AlZn2AsO6 in No. 15, hole-type charge carriers by HSE06 + SOC => Seebeck coefficient at 900 K (doping 1e+18 per cm³) 841 μV/K, Seebeck coefficient at 900 K (doping 1e+19 per cm³) 642 μV/K, Seebeck coefficient at 900 K (doping 1e+20 per cm³) 444 μV/K, Seebeck coefficient at 900 K (doping 1e+21 per cm³) 245 μV/K
Ti2NiO5 in No. 63, at 300 K by r2SCAN+U => median free path (heat carriers) 57 nm, median speed (heat carriers) 3.8 km/s, median lifetime (heat carriers) 12 ps
InSrF5 in No. 15 by r2SCAN => mean phonon frequency (Sr) 144 cm-1, mean phonon frequency (In) 189 cm-1, mean phonon frequency (F) 256 cm-1
FeB-type MnB in No. 62, at 300 K by r2SCAN => frequency below which heat is carried (50%) 157 cm-1, frequency below which heat is carried (90%) 236 cm-1
Ti4CaO9 in No. 85, hole-type charge carriers by r2SCAN + SOC => Seebeck coefficient at 600 K (doping 1e+18 per cm³) 820 μV/K, Seebeck coefficient at 600 K (doping 1e+19 per cm³) 622 μV/K, Seebeck coefficient at 600 K (doping 1e+20 per cm³) 423 μV/K, Seebeck coefficient at 600 K (doping 1e+21 per cm³) 224 μV/K
Nb2CoS6 in No. 2, at 300 K by r2SCAN+rVV10 => frequency below which heat is carried in 100 nm grains (50%) 86 cm-1, frequency below which heat is carried in 100 nm grains (90%) 205 cm-1
Y2BaO4 in No. 63, n-type carriers by HSE06 + SOC => Seebeck coefficient at 900 K (doping 1e+18 per cm³) -580 μV/K, Seebeck coefficient at 900 K (doping 1e+19 per cm³) -382 μV/K, Seebeck coefficient at 900 K (doping 1e+20 per cm³) -194 μV/K
Sc2Te5O13 in No. 2 by r2SCAN+rVV10 => rms displacement along one axis at 298 K (Sc) 0.080 Å, rms displacement along one axis at 298 K (Te) 0.079 Å, rms displacement along one axis at 298 K (O) 0.102 Å